Computed values

When GaAlAsSb [P3m1, No. 156] (-3.6% biaxial strain parallel to (0001)) is calculated with r2SCAN meta-GGA, the energy relative to the unstrained cell is 34.24 meV/atom and the mean in-plane stress, positive in tension is -6.210 GPa.

We ran rigid-ion Morse (force field) on SrCu₂O₂ [I4₁/amd, No. 141] (+1.5% biaxial strain in (001), no Poisson relaxation) (remark: doubtful: it relaxed to a cell whose proportions differ from the given one's by over 8%) and found that its energy relative to the unstrained cell is 2.155 meV/atom and its mean in-plane stress, positive in tension is 1.620 GPa.

When AgZn₂GaSe₄ [I4̄2m, No. 121] (uniaxially strained by +2.4% along [110]) is calculated with r2SCAN meta-GGA, the energy relative to the unstrained cell is 2.765 meV/atom and the uniaxial stress, positive in tension is 1.546 GPa.

We ran PET-OMat-S (machine-learned potential) on Ti2In [Cmcm] (-2.25% biaxial strain in the (001) plane) and found that its energy relative to the unstrained cell is 12.55 meV/atom and its mean in-plane stress, positive in tension is -5.115 GPa.